Task: estimate the r2SCAN meta-GGA result for SrCaRu2Ge2 in P4mm, No. 99.
Answer: cell volume per atom 21.9 Å^3/atom

Q: What does r2SCAN meta-GGA give for La2Cu3ZnAl4 in P-4m2, No. 115?
A: The imaginary part of the interband dielectric function at 3 eV is 11 and the imaginary part of the interband dielectric function at 5 eV is 9.5.

Q: What does r2SCAN+rVV10 give for La4IrAsTe2 in P2/m, No. 10?
A: The total spin moment M_spin with spin–orbit coupling (SOC) is 0.25 μB per formula unit.

Task: estimate the HSE06 hybrid DFT result for KInF4 in Pnma.
Answer: calculated minimum direct energy gap 6.76 eV and calculated fundamental gap including spin–orbit effects 6.74 eV

Task: estimate the r2SCAN meta-GGA result for CaCu2Zn2 in I4/mmm.
Answer: bulk resistivity times mean free path along the axis where the product is largest 13.4 ×10⁻¹⁶ Ω m²

Q: What does r2SCAN+U give for MgVO3 in Pnma?
A: The spacing between the uppermost valence band and the next one of like spin is 0.00 eV.

Task: estimate the r2SCAN+rVV10 shifted to the HSE06 gap result for RbCaVS4 in P2_1/m, No. 11.
Answer: long-wavelength refractive index 2.33, electronic dielectric constant 5.44, refractive index n (λ = 589 nm) 2.58, zero-frequency electronic birefringence Δn(0) 0.091, optical birefringence at 589 nm 0.158 and optical absorption edge at 1 μm⁻¹ (direct transitions only) 2.69 eV

Task: estimate the r2SCAN+rVV10 result for Ba4IrAu in C2/c, No. 15.
Answer: density of states at the Fermi level with spin-orbit coupling 0.54 per eV per atom

Q: What does r2SCAN meta-GGA give for La2CuZn16 in R3m, No. 160?
A: The imaginary part of the interband dielectric function at 0.5 eV is 108, the imaginary part of the interband dielectric function at 0.75 eV is 58, the imaginary part of the interband dielectric function at 1 eV is 42, the imaginary part of the interband dielectric function at 1.25 eV is 38, the imaginary part of the interband dielectric function at 1.5 eV is 33 and the imaginary part of the interband dielectric function at 2 eV is 31.

Q: What does r2SCAN+rVV10 give for Cs2H2Te in C2/c, No. 15?
A: The H quadrupolar coupling constant C_Q (absolute value) is 0.214 MHz, the highest ν_NQR(H) is 0.161 MHz, the principal EFG component V_zz at the Te site is -0.75 ×10²¹ V/m² and the Te-site field-gradient asymmetry parameter is 0.23.

Q: What does r2SCAN meta-GGA give for Sr2Pd3CuGa4 in P-4m2?
A: The bulk modulus B_0 is 83 GPa.

Task: estimate the r2SCAN meta-GGA result for ZrB12H12 in C2/c, No. 15.
Answer: nearest-neighbour B–H distance 1.19 Å and nearest-neighbour Zr–H distance 2.15 Å

Q: What does r2SCAN meta-GGA give for Y3Pt4Ge4 in Immm, No. 71?
A: The DOS at the Fermi level is 0.34 per eV per atom.

Task: estimate the r2SCAN meta-GGA result for NiPt5 in C2/m, No. 12.
Answer: magnetic moment at the Ni site 1.25 μB

Q: What does r2SCAN+U shifted to the HSE06 gap give for La2MgCrO6 in C2/m, No. 12?
A: The long-wavelength refractive index is 2.17, the electronic dielectric constant is 4.69, the refractive index n (λ = 589 nm) is 2.24, the zero-frequency electronic birefringence Δn(0) is 0.171, the optical birefringence at 589 nm is 0.221 and the optical absorption edge at 1 μm⁻¹ (direct transitions only) is 2.62 eV.

Task: estimate the r2SCAN+rVV10 result for EuAu3(CN)6·3H2O in P6_3/mcm, No. 193.
Answer: single-crystal elastic constant C11 34.5 GPa, single-crystal elastic constant C12 28.8 GPa, single-crystal elastic constant C13 46.3 GPa, single-crystal elastic constant C33 155 GPa and single-crystal elastic constant C44 21.8 GPa